Simulation summary

Q: What does r²SCAN+rVV10 give for a surface Hf atom (bonded to 6 O, and to O of the adsorbate; 1.9 Å below the adsorbate-free surface's top heavy atom) beside intact adsorbed HCOOH on hydroxylated monoclinic HfO2(-111), with 2.3 terminal OH, 2.3 bridging OH and 2.3 H2O per nm² (coverage 0.76 per nm²) (remark: at best metastable, as a reacted form is lower)?
A: The minimum Hf–O bond length is 2.04 Å, the longest Hf–O bond length is 2.21 Å and the d(Hf–O_ads) is 2.22 Å.

Task: estimate the r²SCAN+rVV10 result for a Hf atom (bonded to 4 O, and to O of the surface) of intact adsorbed Hf(OiPr)4 on a-SiO2 with OH coverage of 4.1 nm⁻² (coverage 0.34 per nm²) (remark: one small patch, and a learned potential made the glass; the surface is metastable, as it has a lower form; at best metastable, as a reacted form is lower).
Answer: minimum Hf–O bond length 1.91 Å, longest Hf–O bond length 2.01 Å, distance from adsorbate Hf to the bonded surface O atom 2.42 Å and vertical distance above the highest heavy atom of the adsorbate-free surface 1.6 Å